DFT results

Q: What does r2SCAN+rVV10 give for the etch step *Ta + *OH + HCl(g) → *Ta-Cl + H2O(g) (HCl turning OH into H2O) on amorphous Ta$_{2}$O$_{5}$ with a surface OH concentration of 4.7 × 10¹⁴ cm⁻² (A = 1.27 nm² per surface cell) (remark: one patch of a glass that a learned potential made; the saddle covers only a later part of the step; the surface is metastable, as it has a lower form)?
A: The zero-point energy (ZPE) contribution to the barrier height, relative to the path's starting point is 0.05 eV and the ZPE correction to the transition-state energy (vs. separated reactants) is 0.17 eV.

Task: estimate the HSE06-D3(BJ)//r2SCAN+rVV10 result for the reaction Sc(PEt3)* + PEt3(g) → Sc(PEt3)2* at a top Sc atom (originally bonded to 5 F) on ScF$_{3}$(100), fivefold site (A = 1.62 nm² per surface cell) (remark: not checked against measurements; a state may be metastable; includes a rearrangement of the surface).
Answer: ΔE$_{rxn}$ for the ligand-uptake step 0.80 eV

Task: estimate the r2SCAN ΔSCF on r2SCAN+rVV10 geometries result for a C atom (in C6H14NSi; bonded to 2 H and C, and to Si of the surface; C-C 1.58 Å, C-surface Si 1.88 Å) of reacted SiH3(NiPr2) (split into C6H14NSi (on N and Si), H (on Si) and 2 × H (on N)) on bare β-Si$_{3}$N$_{4}$ (0001) surface (surface coverage 0.67 nm⁻²) (remark: its lab check passed, but had no case like this; the surface is metastable, as it has a lower form; other products may be lower).
Answer: E$_{B}$(C 1s) (adsorbate-free surface E$_{vac}$ = 0, calibrated to one experimental line) 289.67 eV

Q: What does PBE0-D3(BJ)/SMD//B3LYP-D4 give for Si–Si bond oxidation in Si(SiH$_{3}$)$_{2}$F-SiH$_{3}$ (Si cluster model) by aqueous ClO⁻ (3 more waters included explicitly, 1 mol dm⁻³ etchant, oxidation proceeds stepwise) (remark: this method missed its lab check; rough, as its top isn't a saddle; only the oxidant's O transfer was searched, and its Cl transfer may be much faster)?
A: The maximum Gibbs energy rise from the reactants or any minimum to a later transition state at 25 °C is 39.9 kJ/mol and the log10 k (Eyring, per bond, k in s⁻¹, 25 °C, 1 M etchant) is 5.8.

Task: estimate the r2SCAN-D4/SMD//B3LYP-D4 result for the oxidation of the Ge–Ge bond in the germanium cluster model Ge(OH)$_{2}$F–GeH$_{3}$ by peracetic acid in aqueous solution (3 more waters included explicitly, 1 mol dm⁻³ etchant, oxidation proceeds stepwise) (remark: this method missed its lab check; ωB97M-V's barriers for Ge and SiGe are far above those from measured etch rates).
Answer: maximum Gibbs energy rise from the reactants or any minimum to a later transition state at 25 °C 50.8 kJ/mol and log10 k (Eyring, per bond, k in s⁻¹, 25 °C, 1 M etchant) 3.9

Q: What does GGA-PBEsol give for the band of the O-H stretch of hydrogen-bonded OH bonded to Si (one mode per cell) at the reacting site before the step Hf-O-H* + Zr(NMe2)4 → Hf-O-Zr(NMe2)3* + HNMe2 (earlier: HfCl4 binds at O-H and loses Cl as HCl, then H2O replaces the grafted group's Cl with OH, releasing HCl (three times)) on α-cristobalite SiO$_{2}$(101) surface with 4.9 single silanol groups per nm² (A$_{cell}$ = 1.6 nm²) (remark: not checked against measurements; rough, from few k-points)?
A: The I$_{IR}$ per cell (in-plane, x + y) is 1700 km/mol.

Task: estimate the ωB97M-V//ωB97X-D3(BJ) result for gaseous W(CO)5(py) (name: pentacarbonyl(pyridine)tungsten).
Answer: energy change of the cation on relaxation from the neutral geometry -0.23 eV and E(anion, optimized) − E(anion, neutral geometry) -0.16 eV

Task: estimate the HSE06 hybrid DFT result for near-interface H interstitial in the m-ZrO$_{2}$(001)/a-SiO$_{2}$ stack (distance to interface 1 = 0.4 Å, in a-SiO$_{2}$, CN(O) = 1 at q = +1, CN(Zr) = 2 at q = -1) (remark: one site in one model; the H stays a proton, with its electrons on the stack's own atoms; its depth differs with its charge; this method missed its lab check).
Answer: effective Hubbard correlation energy U of the defect at charge 0 -1.53 eV

Task: estimate the r2SCAN on r2SCAN+rVV10 geometries result for a surface Cu atom (bonded to H and 9 Cu; 0.1 Å above the adsorbate-free surface's top heavy atom; one of 3 alike) beside the adsorbed product of the step B2H6 → H* + B2H5* (B2H6 dissociates at its B-H bond) on bare Cu(111) (coverage 1.14 per nm²) (remark: the product may have lower forms).
Answer: ground-state Bader charge of Cu 0.07 e and Bader charge on core-ionised Cu, counting the hole's positive charge 0.56 e

Q: What does HISS give for O vacancy with added F near the amorphous La$_{2}$O$_{3}$/amorphous SiO$_{2}$ interface (z = 1.8 Å into amorphous La$_{2}$O$_{3}$, with z = 0 at interface 1) (remark: one site in one model; a nearby site is lower; a lower state of another sort isn't counted; includes a wider rearrangement of the stack; not checked against measurements)?
A: The fluorine binding energy (positive when bound, relative to the free atom) for a charge-conserving reaction at q = +1 is 7.46 eV.

Q: What does rev-vdW-DF2 give for Ru(CO)4 adsorbed on Ru/Si-terminated CsCl-type RuSi(110) precovered with 6.2 CH3 per nm² (lateral cell area: 0.97 nm²) (remark: this method missed its lab check on clean surfaces; the surface itself rearranges; an adsorbed state may be short-lived; it may split as it lands)?
A: The coverage-induced change in adsorption energy from the clean surface (positive if weaker) is 0.81 eV.

Task: estimate the LAK on r2SCAN geometries result for a Ga atom (bonded to 4 O; 2.49 Å from the defect) at an O vacancy holding two H (charge +2; as one H on metal and a hydroxyl; the missing O was bonded to 3 In and 1 Ga; nearest metals In at 2.1 Å, In at 2.2 Å, Ga at 2.4 Å, In at 2.4 Å and Ga at 3.7 Å) in amorphous In-Ga-Zn oxide (In:Ga:Zn = 3:2:1) (remark: such values missed their lab check; a learned potential made the glass).
Answer: ⁷¹Ga C_Q 21.1 MHz

Task: estimate the GGA-PBEsol result for perovskite-type CaTiO$_{3}$ in which sodium replaces 2 of the calcium atoms and tantalum replaces 2 of the titanium atoms in 8 formula units (single SQS, zero stress, space group P1) (remark: not checked against measurements).
Answer: theoretical E$_{g}$ 2.53 eV

Q: What does PBEsol on HSE06 geometries give for the complex formed by a vacant O site and Ti-site Al in antiferrodistortive strontium titanium oxide (charge +2, spin 1/2, on the O site with 4 Sr and 2 Ti at a mean 2.49 Å, about C1 symmetry, nucleus: Al with 5 O at 1.78 to 1.85 Å, part of the defect, 1.84 Å from the atom with the most spin) (remark: some of the distortion may be the host's own)?
A: The e²qQ/h of ²⁷Al is 5.44 MHz and the local spin population from Voronoi analysis is -0.010 electrons.

Q: What does rev-vdW-DF2 give for fluorine transfer to the surface (WOF$_{4}$* → WOF$_{3}$* + F*) on tetragonal WSi$_{2}$(112) with Si termination and an initial F adatom density of 14.5 nm⁻² (lateral cell area: 1.24 nm²) (remark: this method missed its lab check on clean surfaces' barriers; the surface itself rearranges; the layer has a lower arrangement that the search missed; the layer rearranges into a higher form than its reference, and a lower one may exist; may include a further rebuilding of the surface)?
A: The activation energy from the adsorbed reactant is 1.97 eV.

Q: What does r2SCAN meta-GGA give for Mn diffusion along the coincidence interface of Cu(111) with C-terminated 3C-SiC(-1-1-1) (coincidence-site match of 13:9 surface cells, θ = 13.9°, SiC strain -1.4%, -1.4%) (remark: this method missed its lab check; an idealized interface)?
A: The activation energy for diffusion along [$\bar{1}$01] (including any defect formation energy) is 1.24 eV, the activation energy for diffusion along [1$\bar{2}$1] (including any defect formation energy) is 1.24 eV, the minimum activation energy over directions, referenced to bulk diffusion is -0.65 eV and the difference between grain-boundary and bulk activation energies plus segregation energy (lowest-barrier direction) is -1.37 eV.

Task: estimate the HISS result for N on Si's site with added H near the interface of nitrided SiO2 on 4H-SiC(11-20) (d = 2.3 Å into 4H-SiC from interface 1) (remark: one site in one model; includes a wider rearrangement of the stack; the passivant doesn't stay bonded at the defect; its depth differs with its charge; not checked against measurements).
Answer: hydrogen binding energy (positive when bound, relative to the free atom) for a charge-conserving reaction at q = +1 2.20 eV and energy gained on binding a free H atom with the Fermi level at the top of the 4H-SiC valence band 3.68 eV

Q: What does ωB97M-V/SMD//B3LYP-D4 give for wet-etch cleavage of the Si-O bond of Si(CH$_{2}$NH$_{2}$)(OH)$_{2}$-OSiH$_{3}$ by OH⁻ in water (cluster stand-in for a low-k film or silane monolayer) (explicit solvation by 3 further H2O, 1 mol dm⁻³ etchant, by an associative mechanism) (remark: this method missed its lab check)?
A: The log k$_{2}$ (Eyring, per bond, k$_{2}$ in M⁻¹ s⁻¹, 25 °C, infinite dilution) is 5.4.

Q: What does r2SCAN meta-GGA give for a Ge dangling bond back-bonded to three O atoms near the GeO$_{2}$/Ge(111) interface (z = 5.9 Å into amorphous GeO$_{2}$, with z = 0 at interface 2) (remark: one site in one model; shallow levels aren't counted; its depth differs with its charge)?
A: The most stable defect charge state with the Fermi energy at the top of the germanium valence band is 1 e and the stable defect charge at the n-type limit of the Ge gap (E$_{F}$ = E$_{CBM}$) is -1 e.

Task: estimate the HSE06 hybrid DFT result for a substitutional nitrogen impurity (N_O) in an amorphous oxide of Ga and Zn in the atomic ratio 5:1 (E$_{F}$ = E$_{C}$, with ½N$_{2}$ and ½O$_{2}$ as reference states) (remark: a learned potential made the glass; not checked against measurements, and a related check on crystals missed; a single hole may be bound too weakly).
Answer: standard deviation of the defect formation energy across sites (q = 0) 0.17 eV

Q: What does PBE0-D3(BJ) on r2SCAN+rVV10 geometries give for the reaction Si-OH + H2S → Si-SH + H2O of one molecule with one Si-OH bond in non-crystalline SiO$_{2}$ with 1 mol of OH per 6 mol of Si (simulation cell Si$_{36}$O$_{75}$H$_{6}$) (for cleavage of one typical Si–O bond of length 1.62 Å, Si center bound to 4 O, departing O bound to 1 H and 1 Si, Si–O–H angle 114°) (remark: not checked against measurements; the glass is a bond-switching model)?
A: The insertion energy of the intact molecule from the gas phase to a site beside the bond in the empty glass is -0.50 eV.

Q: What does DD-PBE0 give for interstitial oxygen in amorphous indium zinc oxide (In:Zn = 5:1) (where at net charge 0 the defect is a peroxide dumbbell, its two O ends bound to In at 2.19/2.20/2.64 Å and 2.13/2.29 Å respectively) (remark: a learned potential made the glass; not checked against measurements, and a related check on crystals missed; a single hole may be bound too weakly; one site in one model; includes a lasting rearrangement of the glass; a lower form of another sort isn't counted)?
A: The effective U of the defect is -0.85 eV.

Task: estimate the r2SCAN meta-GGA result for Al-site Si in sapphire (aluminium oxide) (spin state with total moment 1 μB for defect charge 0 and 0 μB for defect charge -1, metastable form of the defect at charge 0) (remark: it has rearranged away from the named sites; one charge is never the lowest (negative U); such energies were too low in their lab check).
Answer: vertical emission energy for radiative electron capture at charge state 0 0.15 eV, vertical defect-to-conduction-band transition energy, initial charge -1 4.04 eV, vertical emission energy for recombination of a valence band hole with the defect in charge state -1 3.11 eV and vertical absorption energy for exciting a valence band electron to the defect at charge 0 7.00 eV

Task: estimate the PBEsol with a finer k-mesh on r2SCAN+rVV10 geometries result for a shorted capacitor of polar (Pca21) ZrO2 (001) between Zr-ended ZrN(111) electrodes (8 cation planes thick, rock-salt ZrN strained to fit the film, abrupt single-domain model, polarization counted from cubic fluorite) (remark: the same calculation in r2SCAN+rVV10 missed its lab check; the electrode is strained by up to 6.2%; a band edge is near the Fermi level in r2SCAN+rVV10, so carriers may spill into the film; electrons in the film probably pin an interface's barrier; includes any change in the interface's bonding).
Answer: electron barrier with polarization pointing away from the electrode minus that with it pointing toward the electrode 0.49 eV